DFT results

## PdRh$_3$Fe$_4$ (space group P4/mmm)
r2SCAN meta-GGA results
local magnetic moment on Fe: 3.39 μ_B
local magnetic moment on Pd: 0.31 μ_B

## ZnTlNaF$_6$ (space group P-31c)
r2SCAN meta-GGA results
electron DOS effective mass: 0.71 m0
effective density of states in the conduction band at room temperature: 1.5e+19 cm⁻³
CB1–CB2 separation: 0.69 eV
hole effective mass: 32 m0
hole DOS mass m$_{dh}$: 31 m0
VB effective density of states at room temperature: 4.4e+21 cm⁻³

## Cs2HoLuS4 (space group P-3m1)
r²SCAN+rVV10 results
NN Lu–S separation: 2.72 Å
NN Ho–S separation: 2.74 Å
NN Cs–S separation: 3.44 Å

## rhombohedral potassium iodate
r2SCAN meta-GGA results
ratio of bulk to shear moduli (K/G): 1.78
longitudinal wave speed c$_L$: 3.41 km s⁻¹
shear sound velocity: 1.93 km s⁻¹
mean sound velocity v$_m$: 2.15 km s⁻¹
characteristic Debye temperature Θ: 245 K
minimum lattice thermal conductivity: 0.59 W/m-K

## La2Pt4Ga3Sn (space group P-4m2)
r2SCAN meta-GGA results
Fermi-level density of states g(E$_F$) in the presence of SOC: 0.53 per eV per atom

## AgCu$_3$Ca$_2$Ge$_4$ (space group P-4m2)
r2SCAN meta-GGA results
colour parameter L*: 82
redness (a*): 3
CIELAB yellow-blue coordinate b*: 28
C* value in CIELAB color space: 28

## AlGa$_3$Ti$_5$ (space group P6$_3$/mcm)
r2SCAN meta-GGA results
density: 5.51 g/cm³

## Sn$_3$MgBa$_3$ (space group C2/m)
r2SCAN meta-GGA results
bare plasma frequency ω$_{pl}$: 0.79 eV
RMS Fermi velocity: 2.56 ×10⁵ m/s
interconnect figure of merit ρλ: 213 ×10⁻¹⁶ Ω m²
minimum plasma energy ħω_p: 0.54 eV
maximum plasma energy ħω_p: 1.00 eV
ρλ along the most favorable axis: 142 ×10⁻¹⁶ Ω m²